Simulation summary

We ran DFT (r2SCAN) on technetium at the gallium position in CuAu-I ordered In0.5Ga0.5As in P-4m2 (In and Ga in alternate (001) planes (the real alloy is mostly random), charge 0) (remark: such values missed their lab check; one k-point can split like atoms by about 0.3 eV) and found that its average change in arsenic 3d binding energy from its perfect-crystal value for 4 atoms 2.4 Å from the defect center (initial-state approximation) is -0.02 eV.

When boron at the gallium position neighboring magnesium at the gallium position in zinc-blende GaAs (charge -1) is calculated with DFT (r2SCAN) (remark: such values missed their lab check; one k-point can split like atoms by about 0.3 eV), the initial-state As 3d core-level binding energy shift relative to the pristine crystal for an atom 1.3 Å from the defect center is -0.52 eV, the average change in arsenic 3d binding energy from its perfect-crystal value for 2 atoms 2.9 Å from the defect center (initial-state approximation) is 0.03 eV, the average change in arsenic 3d binding energy from its perfect-crystal value for 2 atoms 3.3 Å from the defect center (initial-state approximation) is -0.76 eV, the initial-state As 3d core-level binding energy shift relative to the pristine crystal for an atom 4.0 Å from the defect center is 0.04 eV and the initial-state As 3d core-level binding energy shift relative to the pristine crystal for an atom 4.3 Å from the defect center is -0.72 eV.